Simulation summary

Ca2OsH6 (Fm-3m), +2% biaxial strain in the (110) plane by MACE-MPA-0 (machine-learned potential) => lowest zone-centre optic mode frequency (negative when imaginary) 133.6 1/cm
GaSe, sheet by DFT (PBE) => lattice constant a 3.814 angstrom, average nearest-neighbor distance 2.483 angstrom, separation of the outermost nuclei along the surface normal 4.821 angstrom